Simulation summary

Cu₂AuGa in Pmmn, no. 59 by r2SCAN -> size of the Ga NMR quadrupolar coupling C_Q 9.95 MHz, highest zero-field quadrupole resonance frequency of the Ga nuclei 5.66 MHz
CaRuCu in Imma, no. 74 by r2SCAN -> size of the Ru NMR quadrupolar coupling C_Q 179 MHz, highest zero-field quadrupole resonance frequency of the Ru nuclei 53.7 MHz, principal EFG component V_zz at the Cu site -6.33 ×10²¹ V/m², EFG asymmetry (Cu) 0.18, size of the Cu NMR quadrupolar coupling C_Q 33.7 MHz, highest zero-field quadrupole resonance frequency of the Cu nuclei 16.9 MHz
Ca2Pd3Sb in R-3m by r2SCAN -> size of the Pd NMR quadrupolar coupling C_Q 115 MHz, highest zero-field quadrupole resonance frequency of the Pd nuclei 34.6 MHz, principal EFG component V_zz at the Sb site 8.09 ×10²¹ V/m², EFG asymmetry (Sb) 0.00, size of the Sb NMR quadrupolar coupling C_Q 106 MHz, highest zero-field quadrupole resonance frequency of the Sb nuclei 31.9 MHz
CaTi(PO₄)₂ in C2/c, no. 15 by r2SCAN -> size of the Ti NMR quadrupolar coupling C_Q 37.4 MHz, highest zero-field quadrupole resonance frequency of the Ti nuclei 8.01 MHz, principal EFG component V_zz at the P site -3.00 ×10²¹ V/m², EFG asymmetry (P) 0.31
Sc₃AlO in Cmmm, no. 65 by r2SCAN -> size of the O NMR quadrupolar coupling C_Q 1.26 MHz, highest zero-field quadrupole resonance frequency of the O nuclei 0.377 MHz
NaBiF₄ in P4/mmm, no. 123 by r2SCAN -> size of the Bi NMR quadrupolar coupling C_Q 67.9 MHz, highest zero-field quadrupole resonance frequency of the Bi nuclei 11.3 MHz, principal EFG component V_zz at the F site 4.39 ×10²¹ V/m², EFG asymmetry (F) 0.75
Ba₃CrHf₂O₉ in C2/m, no. 12 by r2SCAN+U -> size of the Hf NMR quadrupolar coupling C_Q 388 MHz, highest zero-field quadrupole resonance frequency of the Hf nuclei 82.4 MHz
Ba₈GaN₂ in C2/m, no. 12 by r2SCAN+rVV10 -> size of the N NMR quadrupolar coupling C_Q 0.206 MHz, highest zero-field quadrupole resonance frequency of the N nuclei 0.191 MHz
HfTi₂Fe₃ in P4/mmm, no. 123 by r2SCAN -> size of the Ti NMR quadrupolar coupling C_Q 0.703 MHz, highest zero-field quadrupole resonance frequency of the Ti nuclei 0.151 MHz
HfV2Al4 in I4/mmm by r2SCAN -> size of the V NMR quadrupolar coupling C_Q 7.27 MHz, highest zero-field quadrupole resonance frequency of the V nuclei 1.56 MHz, principal EFG component V_zz at the Al site -2.10 ×10²¹ V/m², EFG asymmetry (Al) 0.03, size of the Al NMR quadrupolar coupling C_Q 7.43 MHz, highest zero-field quadrupole resonance frequency of the Al nuclei 2.23 MHz
ZnBeO2 in I-42d by r2SCAN -> size of the Be NMR quadrupolar coupling C_Q 0.077 MHz, highest zero-field quadrupole resonance frequency of the Be nuclei 0.039 MHz, principal EFG component V_zz at the O site -1.23 ×10²¹ V/m², EFG asymmetry (O) 0.92, size of the O NMR quadrupolar coupling C_Q 0.763 MHz, highest zero-field quadrupole resonance frequency of the O nuclei 0.204 MHz
CaCuZnSi₂ in I4̄m2, no. 119 by r2SCAN -> size of the Cu NMR quadrupolar coupling C_Q 9.76 MHz, highest zero-field quadrupole resonance frequency of the Cu nuclei 4.88 MHz, principal EFG component V_zz at the Zn site -2.59 ×10²¹ V/m², EFG asymmetry (Zn) 0.00, size of the Zn NMR quadrupolar coupling C_Q 7.65 MHz, highest zero-field quadrupole resonance frequency of the Zn nuclei 2.29 MHz
Ba2Pd3As2 in P21/c by r2SCAN+rVV10 -> size of the As NMR quadrupolar coupling C_Q 76.9 MHz, highest zero-field quadrupole resonance frequency of the As nuclei 42.5 MHz
La₂Ir₃PdGa₄ in P4̄m2, no. 115 by r2SCAN -> size of the Pd NMR quadrupolar coupling C_Q 153 MHz, highest zero-field quadrupole resonance frequency of the Pd nuclei 46.0 MHz
Sr₃IrN₃ in P6₃/m, no. 176 by r2SCAN -> size of the N NMR quadrupolar coupling C_Q 1.77 MHz, highest zero-field quadrupole resonance frequency of the N nuclei 1.41 MHz
MgGaAlO₄ in Imma, no. 74 by r2SCAN -> size of the Ga NMR quadrupolar coupling C_Q 7.76 MHz, highest zero-field quadrupole resonance frequency of the Ga nuclei 4.00 MHz, principal EFG component V_zz at the Al site -1.54 ×10²¹ V/m², EFG asymmetry (Al) 0.18, size of the Al NMR quadrupolar coupling C_Q 5.47 MHz, highest zero-field quadrupole resonance frequency of the Al nuclei 1.63 MHz
Ba2La4Sb3O2 in I4/mmm by r2SCAN+rVV10 -> size of the La NMR quadrupolar coupling C_Q 57.5 MHz, highest zero-field quadrupole resonance frequency of the La nuclei 12.2 MHz, principal EFG component V_zz at the O site 0.48 ×10²¹ V/m², EFG asymmetry (O) 0.00, size of the O NMR quadrupolar coupling C_Q 0.298 MHz, highest zero-field quadrupole resonance frequency of the O nuclei 0.089 MHz
Mg₂ScTaN₄ in P2/m, no. 10 by r2SCAN -> size of the Ta NMR quadrupolar coupling C_Q 1439 MHz, highest zero-field quadrupole resonance frequency of the Ta nuclei 307 MHz
Rb₂NaNpBr₆ in P2₁/c, no. 14 by r2SCAN+U -> size of the Na NMR quadrupolar coupling C_Q 0.358 MHz, highest zero-field quadrupole resonance frequency of the Na nuclei 0.206 MHz
InGa₂MoO₆ in C2/c, no. 15 by r2SCAN+U -> size of the Ga NMR quadrupolar coupling C_Q 17.5 MHz, highest zero-field quadrupole resonance frequency of the Ga nuclei 9.22 MHz, principal EFG component V_zz at the Mo site -5.99 ×10²¹ V/m², EFG asymmetry (Mo) 0.27, size of the Mo NMR quadrupolar coupling C_Q 3.18 MHz, highest zero-field quadrupole resonance frequency of the Mo nuclei 0.942 MHz
LaCoGe₃ in Cmmm, no. 65 by r2SCAN -> size of the Co NMR quadrupolar coupling C_Q 37.8 MHz, highest zero-field quadrupole resonance frequency of the Co nuclei 8.07 MHz
Sc₂ZrPtO in P4/mmm, no. 123 by r2SCAN -> size of the Zr NMR quadrupolar coupling C_Q 0.697 MHz, highest zero-field quadrupole resonance frequency of the Zr nuclei 0.209 MHz, principal EFG component V_zz at the O site 0.84 ×10²¹ V/m², EFG asymmetry (O) 0.00, size of the O NMR quadrupolar coupling C_Q 0.523 MHz, highest zero-field quadrupole resonance frequency of the O nuclei 0.157 MHz
La₂Pd₄GeAs₃ in P4̄m2, no. 115 by r2SCAN -> size of the Ge NMR quadrupolar coupling C_Q 52.6 MHz, highest zero-field quadrupole resonance frequency of the Ge nuclei 8.76 MHz
CsRbCo₂Cl₆ in C2/c, no. 15 by r2SCAN+U+rVV10 -> size of the Rb NMR quadrupolar coupling C_Q 6.24 MHz, highest zero-field quadrupole resonance frequency of the Rb nuclei 3.22 MHz, principal EFG component V_zz at the Co site 1.74 ×10²¹ V/m², EFG asymmetry (Co) 0.50, size of the Co NMR quadrupolar coupling C_Q 17.7 MHz, highest zero-field quadrupole resonance frequency of the Co nuclei 3.69 MHz